Computed values

4H-SiC (P6_3mc), point defect Pd_Si, 4H structure, defect on Si_h with net charge -1 and 3 unpaired electrons, carrier scattering not included, 1e20 defects per cm³, mean over crystal directions
functional: HSE06 (partly with r2SCAN force constants) + T-matrix and Boltzmann transport
remark: the same calculation in r2SCAN missed its lab check on dopants that give free carriers; the defect's scattering is probably a little low; leaves out scattering by the defect's spin or reorientation; from a small supercell, whose images affect the defect strongly
lattice thermal conductivity κ_L at 300 K including only the force-constant perturbation of the defect: 282 W/(m K)